DFT results

Crystal, Symmetry, System, Method, Remark, Result
β-Si3N4, P63/m, "Nb on Si's site, net spin 0 μB at charge -3 and 1 μB at charge -4, in a metastable form at charge -3", DD-r2SCAN, one charge is never the lowest (negative U); an unsure charge correction, mass-weighted displacement ΔQ between the charge states (-3/-4) 1.59 amu^½ Å; largest displacement of an atom between the charge states (-3/-4) 0.14 Å
monoclinic hafnium oxide, P2₁/c, "rhenium substituting for hafnium, net magnetization 0 μB (q = -3), 1 μB (q = -4), metastable geometry for q = -3", HISS, one charge is never the lowest (negative U); a lower electronic state was found, mass-weighted displacement ΔQ between the charge states (-3/-4) 2.48 amu^½ Å; largest displacement of an atom between the charge states (-3/-4) 0.16 Å
alpha-quartz SiO2, P3221, "P on Si's site next to a vacancy of O, net spin 0 μB at charge +3 and 1 μB at charge +2, in a metastable form at charge +2", HISS, it has rearranged away from the named sites; the pair isn't bound at some charges; an unsure charge correction, mass-weighted displacement ΔQ between the charge states (+3/+2) 3.45 amu^½ Å; largest displacement of an atom between the charge states (+3/+2) 0.41 Å
IGZO, P2/m, "tungsten substituting for indium, ordered-cation cell, In site, coordination number 6 (O), d_avg = 2.19 Å, M = 1 μB (q = +2), M = 2 μB (q = +1)", HISS, -, mass-weighted displacement ΔQ between the charge states (+2/+1) 1.94 amu^½ Å; largest displacement of an atom between the charge states (+2/+1) 0.13 Å